1T-ZrS2; r²SCAN+D3(BJ); average volume per atom: 22.7 A^3/atom
Au1 Nb1 Ti1 [P4/nmm], +1.6% uniaxial strain along [100]; MACE-MPA-0 (machine-learned potential); strain-induced change in total energy: 1.552 meV atom⁻¹; σ_uniaxial (tensile > 0): 1.777 GPa
TaRhNi4 [F-43m], -1.5% biaxial strain in the (001) plane; r²SCAN+rVV10; N(E) within ~0.2 eV of EF: 0.995 states/eV per atom; strain-induced change in total energy: 7.884 meV atom⁻¹; avg. in-plane stress (+ = tension): -7.385 GPa
Cu3 Ti1 [Pmmn], -1.5% uniaxial strain along [100]; LDA; average volume per atom: 12.0 A^3/atom
Sc2MgSe4 spinel; r²SCAN; wavenumber of the lowest-lying optical phonon at the Brillouin zone centre (negative if imaginary): 70.22 cm⁻¹; mean phonon thermal conductivity κph at a temperature of 300 K: 7.684 W m⁻¹ K⁻¹; mean phonon thermal conductivity κph at 300 K, excluding phonon-isotope scattering: 7.838 W m⁻¹ K⁻¹
O4 Sc1 Ta1 [C2/c]; r²SCAN; static relative permittivity: 26.4
BaAg2 [P6/mmm]; HSEsol; Debye temperature from elastic constants: 168.7 K
Al5 As3 In1 P3 [P3m1], -3% biaxial strain in the (0001) plane; r²SCAN+D3(BJ); calculated smallest valence-to-conduction band gap at the same k-point: 1.605 eV
ordered MgP0.5As1.5 [Cmc2_1]; r²SCAN (remark: without LO-TO splitting); top zone-centre optical mode: 400 cm⁻¹
In1 Ir1 Mg1 Zr1 [F-43m], +1.5% biaxial strain in the (001) plane; GGA-PBEsol; calculated energy gap: 0.70 eV
W4Nb3Mo [Cm], +0.75% biaxial strain in the (001) plane; rev-vdW-DF2; N(E) within ~0.2 eV of EF: 0.485 states/eV per atom
Fe1 O3 Y1 [R-3c]; GGA-PBEsol; magnetic moment per atom: 0.52 μ_B/atom